{"formula": "one F atom replacing one O atom in amorphous In-Ga-Zn oxide (In:Ga:Zn atomic ratio 4:1:1)", "case": "mean value over the sites", "xc": "HISS", "remark": "a learned potential made the glass; not checked against measurements; a lower hop is often missed; one hop doesn't show how mobile it is", "minimum F jump barrier, charge state +1 [eV]": 1.71}
{"formula": "a-InGaZnO (In:Ga:Zn = 1:1:4)", "case": "Ga atom (with a share of the trapped electrons; neighbours O at 1.93, 2.01, 2.01 and 2.08 Å; nearest metal Ga at 2.65 Å; 1.6 Å from the defect) at an O vacancy (charge 0; the missing O was bonded to 2 Ga and 2 Zn; nearest metals Ga at 1.5 Å, Ga at 1.6 Å, Zn at 2.5 Å, Zn at 2.8 Å and Zn at 3.3 Å)", "xc": "r²SCAN", "remark": "such values missed their lab check; a learned potential made the glass; includes a lasting rearrangement of the glass; the sign means little, as η is near 1", "⁷¹Ga quadrupole coupling constant (C_Q) [MHz]": -7.0, "asymmetry parameter η of the electric field gradient tensor": 0.96}
{"formula": "dissociation step *Mo(CO)6 → *Mo(CO)5 + *CO on H/Mo(321) with 10.8 H atoms per nm² already on the surface", "case": "periodic surface cell of 1.67 square nanometres", "xc": "RPBE//rev-vdW-DF2", "remark": "the saddle has no imaginary mode on a rigid slab", "apparent activation energy relative to the gas-phase reactant [eV]": -0.39}
{"formula": "dissociative electron attachment to PH2N(SiMe3)2 in the gas phase yielding the PH2⁻ anion and the neutral •N(SiMe3)2 radical", "case": "hmds: bis(trimethylsilyl)amido", "xc": "PBE0-D3(BJ)//ωB97X-D3(BJ)", "remark": "not checked against measurements", "thermodynamic energy threshold E_thr at 0 K [eV]": 2.14}
{"formula": "antipolar orthorhombic ZrO2 (Pbca) with 3.12% of the cations replaced by Y and 1.56% of the anions by H", "case": "zero external stress, random alloy modelled by one Zr31YO63H SQS", "xc": "r2SCAN+rVV10", "remark": "not checked against measurements", "min(apc, bpc, cpc) [Å]": 5.039, "second-longest pseudocubic lattice parameter [Å]": 5.094, "pseudocubic long-axis length [Å]": 5.263}
{"formula": "the aqueous equilibrium [Ru(C3H4N2)2(H2O)4]³⁺ + C3H4N2 ⇌ [Ru(C3H4N2)3(H2O)3]³⁺ + H2O", "case": "ligand, in any protonation state: imidazole", "xc": "ωB97M-V/SMD//B3LYP-D4 with 12 explicit outer waters", "remark": "this method missed its lab check; the method's mean absolute error on like measurements is 2.5 log units", "binding constant expressed as log10 K at 25 °C": 7.9, "ΔG° of reaction at 25 °C [kJ mol⁻¹]": -45.3}
{"formula": "pristine (001) facet of C54-type TiSi2", "case": "C atom (bonded to 3 H and C, and to Ti of the surface; one of 2 alike) of intact adsorbed Ti(OiPr)4, coverage 0.64 × 10¹⁴ cm⁻²", "xc": "r2SCAN ΔSCF on r2SCAN+rVV10 geometries", "remark": "its lab check passed, but had no case like this; the thin slab distorts; the surface is metastable, as it has a lower form", "C 1s core-level binding energy relative to EF (calibrated against one experimental peak) [eV]": 285.07}
{"formula": "cubic Y2O3", "sg": "Ia-3", "case": "vacancy of Y, on the Y site with 6 O neighbours at a mean 2.28 Å, net spin 2 μB at charge +1 and 1 μB at charge 0", "xc": "DD-r2SCAN + one-dimensional multiphonon theory with HSE06 coupling", "remark": "the carrier changes its orbital on the way; the host also self-traps holes; from an extrapolated curve; such values missed their lab check badly, and real capture can be far faster", "σp(T = 300 K) for direct multiphonon capture of a hole at a defect of charge 0 [cm²]": 3.4e-15}
{"formula": "bare Ti(0001)", "case": "Cl atom (bonded to 3 Ti of the surface) of the adsorbed product of the step WCl5 → WCl4* + Cl*, coverage 0.84 per nm²", "xc": "RPBE ΔSCF on r2SCAN+rVV10 geometries", "remark": "not checked against measurements; the product may have lower forms", "ΔBE(Cl 2p3/2) vs. Cl bonded to H in HCl(g) (adsorbate-free surface work function Φ added) [eV]": -3.42}
{"formula": "rutile GeO2 (P42/mnm) with Cl on 2.08% of the O sites (1.5×10²¹ cm⁻³)", "case": "periodic array of neutral dopants, at the undoped r2SCAN lattice, no spin-orbit coupling", "xc": "HSE06 on r2SCAN geometries", "remark": "not checked against measurements", "Fermi energy referenced to the CBM (RBA, dopant-free host, same electron density) [eV]": 1.302, "D(EF) for rigid bands of the pure host at matched electron density [per eV per cm³]": 2.2e+21}
{"formula": "reaction Ir(EtCp)(chd)* + O* → Ir(cyclo[CH2CHCHCHCHCH])(EtCp)* + OH* on Ir(111) precovered with 5.0 O per nm²", "case": "1.61 nm² cell, chd: 1,3-cyclohexadiene", "xc": "rev-vdW-DF2", "remark": "this method missed its lab check on clean surfaces' barriers; the clean surface's cell may differ in width", "change in transition-state energy from the clean surface, with both energies relative to the gas [eV]": 0.16}
{"formula": "amorphous HfO2 with 6.7 OH per nm²", "case": "band of the antisymmetric Hf-O stretch of OH bonded to two Hf (the higher in wavenumber of 2 such; one mode per cell) at the reacting site after the step O-HfCl3* + H2O → O-HfCl2(OH)* + HCl (earlier: HfCl4 binds at O-H and loses Cl as HCl), 1.2 nm² cell", "xc": "GGA-PBEsol", "remark": "not checked against measurements; one small patch, and a learned potential made the glass; the product may have lower forms; less sure, as it couples to atoms that were held; rough, from few k-points", "IR band intensity per simulation cell (sum over both field directions parallel to the surface) [km/mol]": 590}
{"formula": "a-InGaZnO (In:Ga:Zn = 1:2:1)", "case": "Ga atom (bonded to 5 O at 1.89 to 2.11 Å), sample 8, generated by quenching, no defect introduced", "xc": "HSE06 on r2SCAN geometries", "remark": "such values missed their lab check; a learned potential made the glass", "⁷¹Ga quadrupole coupling constant (C_Q) [MHz]": -19.8}
{"formula": "amorphous form of In2O3", "case": "O atom (bonded to 4 In; 2.36 Å from the defect) at an O vacancy (charge 0; the missing O was bonded to 4 In; nearest metals In at 1.7 Å, In at 2.0 Å, In at 2.3 Å, In at 2.7 Å and In at 3.4 Å)", "xc": "LAK on r2SCAN geometries", "remark": "such values missed their lab check; a learned potential made the glass", "¹⁷O C_Q [MHz]": 1.34}
{"formula": "Si3N4 (amorphous, surface NH2: 4.3 nm⁻², surface NH: 4.3 nm⁻²)", "case": "band of the Si-N stretch of NH2 bonded to Si (the lower in wavenumber of 2 such; one mode per cell) at the reacting site after the step N-H* + HfCl4 → N-HfCl3* + HCl, slab model with a cell area of 1.2 nm²", "xc": "GGA-PBEsol", "remark": "such values missed their lab check in r2SCAN+rVV10; one small patch, and a learned potential made the glass; the product may have lower forms", "harmonic frequency [cm⁻¹]": 785}
{"formula": "ordered Ga0.875Al0.125As", "sg": "F-43m, No. 216", "case": "Ir_Ga defect, ordered alloy, Wyckoff position 4a, coordinated by 4 As at an average distance of 2.46 Å, chemical potentials referenced to the elemental phases", "xc": "HSE", "remark": "a hybrid suits this metal reservoir poorly; not checked against measurements", "formation energy ΔEf with the Fermi level at the center of the bandgap [eV]": 2.42, "q minimizing the formation energy E_f(q) at EF = Eg/2 above the VBM [e]": 0.00, "charge-state +2 formation energy (EF at the VB maximum) [eV]": 1.66, "charge-state +1 formation energy (EF at the VB maximum) [eV]": 1.77, "charge-state 0 formation energy (EF at the VB maximum) [eV]": 2.42, "charge-state -1 formation energy (EF at the VB maximum) [eV]": 3.37}
{"formula": "gaseous GeMe3(StBu)", "case": "name: (tert-butanethiolato)trimethylgermane", "xc": "G0W0@ωB97X-D3(BJ)//ωB97X-D3(BJ)", "ionisation energy of occupied level 1, counted from the highest, degenerate levels grouped [eV]": 8.5, "ionisation energy of occupied level 2, counted from the highest, degenerate levels grouped [eV]": 9.8, "ionisation energy of occupied level 3, counted from the highest, degenerate levels grouped [eV]": 10.5, "ionisation energy of occupied level 4, counted from the highest, degenerate levels grouped [eV]": 10.8, "ionisation energy of occupied level 5, counted from the highest, degenerate levels grouped [eV]": 11.3, "ionisation energy of occupied level 6, counted from the highest, degenerate levels grouped [eV]": 12.1}
{"formula": "the gas-phase ligand exchange Ru(EtCp)(dmpd) + AlCl3 → Ru(EtCp)Cl + Al(dmpd)Cl2", "case": "dmpd: 2,4-dimethylpentadienyl", "xc": "r2SCAN-D4//ωB97X-D3(BJ)", "remark": "not checked against measurements", "enthalpy of reaction at 298 K [kJ mol⁻¹]": 161.4}
{"formula": "gaseous AlH2(NH3)", "case": "name: amminedihydridoaluminium", "xc": "binary-encounter-Bethe (BEB) theory on G0W0 levels//ωB97X-D3(BJ)", "remark": "not checked against measurements", "electron energy at which the ionization cross section peaks [eV]": 54}
{"formula": "H atom transfer from adsorbed HCHO to the Al-terminated Ni2Al3(10-11) surface, leaving HCO*", "xc": "rev-vdW-DF2", "remark": "this method missed its lab check; the barrier may be too low, as DFT didn't follow the whole path", "energy barrier for the surface reaction from the adsorbed initial state [eV]": 0.88, "apparent activation energy relative to the gas-phase reactant [eV]": -1.73}
{"formula": "nitrogen vacancy with an added chlorine atom near the interface of Si3N4 deposited on the polar faces of Al0.25Ga0.75N", "case": "1.2 Å into a-Si3N4 from interface 1, where Si3N4 meets the metal-polar (0001) face of Al0.25Ga0.75N", "xc": "HISS", "remark": "one site in one model; not checked against measurements", "E_pass (vs. Cl2 molecules, EF at Al0.25Ga0.75N midgap, exothermic if negative) [eV]": -1.90, "ΔE_pass for HCl → 1/2 H2 passivation (exothermic < 0), EF at midgap of Al0.25Ga0.75N [eV]": -0.88}
{"formula": "amorphous Ga-Zn oxide (Ga:Zn = 1:2)", "case": "O atom (bonded to 1 Ga and 3 Zn; 2.63 Å from the defect) at an O vacancy holding one H (charge -1; as H on metal; the missing O was bonded to 2 Ga and 1 Zn; nearest metals Zn at 1.8 Å, Ga at 1.9 Å, Ga at 2.1 Å, Zn at 2.7 Å and Ga at 3.4 Å)", "xc": "r²SCAN", "remark": "such values missed their lab check; a learned potential made the glass; metals trap two of the electrons, and in HSE06 such forms are almost never as stable as charge +1", "¹⁷O C_Q [MHz]": -1.47, "asymmetry parameter η of the electric field gradient tensor": 0.66}
{"formula": "SiO2 (amorphous, surface OH: 4.1 nm⁻²)", "case": "band of the symmetric C-H stretch of CH3 bonded to C (mixed with the symmetric C-H stretch of CH2 bonded to two C; one mode per cell) at the reacting site before the step O-H* + O-Si(nPr)Cl2* → (O)2Si(nPr)Cl* + HCl (earlier: Si(nPr)Cl3 binds at O-H and loses Cl as HCl), slab model with a cell area of 1.5 nm²", "xc": "rev-vdW-DF2", "remark": "not checked against measurements; one small patch, and a learned potential made the glass", "infrared intensity per cell for polarization perpendicular to the surface [km/mol]": 0.9}
{"formula": "Ti2AlN", "sg": "P63/mmc, No. 194", "case": "F bound to the Ti vacancy, F with 1 Al and 2 Ti neighbors", "xc": "r²SCAN", "partial charge on fluorine from Bader analysis [e]": -0.93, "F Bader volume [Å3]": 10.9}